DFT results

| Formula | Symmetry | Theory | Electron effective mass [m0] |
|---|---|---|---|
| BaAg2SnSe3Te | P1 | MS-B86bl | 0.50 |
| Ca2BiNbO6 | C2/m | DFT-PBEsol | 0.47 |